Calculated properties

HSE06 hybrid DFT predicts that Pb2TiZrO6 (Pmm2) has a lattice constant a of 4.005 Å, a lattice constant b of 7.924 Å, a lattice constant c of 4.365 Å, a density of 7.784 g/cm³, a mean distance to the nearest neighbour of 2.020 Å and a mean distance from Zr to its 6 nearest neighbours of 2.114 Å.
r²SCAN+D3(BJ) gives BaAs2F8 (C2/m) a lattice constant a of 9.375 Å, a lattice constant b of 5.047 Å, a lattice constant c of 6.857 Å, a density of 4.530 g/cm³, a mean distance to the nearest neighbour of 1.935 Å and a mean distance from Ba to its 14 nearest neighbours of 2.938 Å.
r2SCAN meta-GGA predicts that Pt substituting for Zr (3-fold site) in hexagonal ZrO (P-62m) (11.1% Pt) has a lattice constant a of 5.345 Å, a lattice constant c of 3.148 Å, a mean distance from the doped site to its 3 nearest neighbours of 2.695 Å and a change in volume per atom of 0.864 %.
r2SCAN meta-GGA predicts that Si5Ge3Sn2 (Cm) has a lattice constant a of 13.42 Å, a lattice constant b of 4.039 Å and a lattice constant c of 9.902 Å.
r2SCAN meta-GGA predicts that Sc at the Ta position (12-fold site) in Ta3B2 (P4/mbm) (1-in-18 replacement) has a lattice constant a of 6.197 Å, a lattice constant c of 3.297 Å, a mean distance from the doped site to its 12 nearest neighbours of 2.737 Å and a change in volume per atom of 0.471 %.
DFT (PBEsol) gives RbKAuAs (Ama2) a lattice constant a of 6.278 Å, a lattice constant b of 7.623 Å, a lattice constant c of 10.15 Å, a density of 5.423 g/cm³, a mean distance to the nearest neighbour of 2.955 Å and a shortest distance between two atoms of 2.491 Å.
DFT (PBEsol) predicts that Sn at the Ge position in MnIrCoGe (F-43m) (25% Sn doping) has a lattice constant a of 5.940 Å, a mean distance from the doped site to its 8 nearest neighbours of 2.641 Å and a change in volume per atom of 3.017 %.
r2SCAN meta-GGA predicts that BiNbO4 (I41/a) has a lattice constant a of 5.322 Å and a lattice constant c of 11.34 Å.
r2SCAN meta-GGA gives Nb3MoAl2C2 (P3m1) a lattice constant a of 3.091 Å and a lattice constant c of 13.76 Å.
r2SCAN meta-GGA gives SrAlSi2 (P-3m1) a lattice constant a of 4.117 Å and a lattice constant c of 12.48 Å.
r2SCAN meta-GGA predicts that VAu6Ag (P4/mmm) has a lattice constant a of 4.110 Å and a lattice constant c of 8.185 Å.
r²SCAN+D3(BJ) gives Ga10Al6PSe13S2 (P3m1) (far pair) a lattice constant a of 7.479 Å, a lattice constant c of 31.57 Å and a shortest distance between the two P atoms of 5.293 Å.
r2SCAN meta-GGA predicts that Ga6NP3As2 (Pm) has a lattice constant a of 6.579 Å, a lattice constant b of 3.805 Å and a lattice constant c of 9.283 Å.
r2SCAN meta-GGA gives Ag substituting for Ca in Cs2Ca2PAs (P4mm) (1 in 8) a lattice constant a of 5.071 Å, a lattice constant c of 8.196 Å, a mean distance from the doped site to its 4 nearest neighbours of 2.848 Å and a change in volume per atom of -2.402 %.
r2SCAN meta-GGA predicts that N at the O position in Zr2O (P-3m1) (1-in-9 replacement) has a lattice constant a of 3.283 Å, a lattice constant c of 5.183 Å, a mean distance from the doped site to its 6 nearest neighbours of 2.281 Å and a change in volume per atom of 0.202 %.
r2SCAN meta-GGA predicts that CaCo2B2N (I4/mmm) has a lattice constant a of 3.445 Å and a lattice constant c of 10.41 Å.
r2SCAN meta-GGA predicts that Au at the Ag position in Ag2ZnIn (I4/mmm) (1-in-16 replacement) has a lattice constant a of 4.216 Å, a lattice constant c of 7.999 Å, a mean distance from the doped site to its 12 nearest neighbours of 2.930 Å and a change in volume per atom of -0.032 %.
HSE06 hybrid DFT predicts that N at the O position (site 2 of 4) in monazite LaPO4 (1-in-16 replacement) has a lattice constant a of 6.534 Å, a lattice constant b of 7.144 Å, a lattice constant c of 8.301 Å, a mean distance from the doped site to its nearest neighbour of 1.627 Å and a change in volume per atom of 0.949 %.
HSE06 hybrid DFT predicts that wolframite-type GaNbO4 has a lattice constant a of 4.604 Å, a lattice constant b of 5.574 Å, a lattice constant c of 4.942 Å, a density of 5.936 g/cm³, a mean distance to the nearest neighbour of 1.913 Å and a mean distance from Nb to its 6 nearest neighbours of 1.992 Å.
r2SCAN meta-GGA predicts that a 2D slab of ZrS3 has a lattice constant a of 3.648 Å, a lattice constant b of 5.184 Å, a mean distance to the nearest neighbour of 2.335 Å, a height between the outermost atoms of 5.907 Å and a mean distance from Zr to its 8 nearest neighbours of 2.647 Å.
r2SCAN meta-GGA gives Cs2AgCuBr6 (I4/mmm) a lattice constant a of 7.501 Å, a lattice constant c of 11.39 Å, a density of 4.750 g/cm³, a mean distance to the nearest neighbour of 2.706 Å and a mean distance from Br to its nearest neighbour of 2.436 Å.
r2SCAN meta-GGA predicts that W at the Mn position in CsCl-type NiMn (6.25% W doping) has a lattice constant a of 2.925 Å, a mean distance from the doped site to its 8 nearest neighbours of 2.524 Å and a change in volume per atom of 0.603 %.
r2SCAN meta-GGA gives Sb at the Zn position (site 4 of 4) in HgZn2Te3 (Pm) (1-in-8 replacement) a lattice constant a of 7.831 Å, a lattice constant b of 4.484 Å, a lattice constant c of 10.96 Å, a mean distance from the doped site to its 4 nearest neighbours of 3.001 Å and a change in volume per atom of 4.292 %.
r2SCAN meta-GGA predicts that Si at the Be position in zinc-blende BeSe (1-in-27 replacement) has a lattice constant a of 5.203 Å, a mean distance from the doped site to its 4 nearest neighbours of 2.549 Å and a change in volume per atom of 2.380 %.